AMSET (on HSE06's bands) gives RbNaSnTe₅ in I4/mcm, No. 140 a mobility of electrons in the photodiode of 165.7 cm²/(V s) and a mobility of holes in the photodiode of 47.2 cm²/(V s).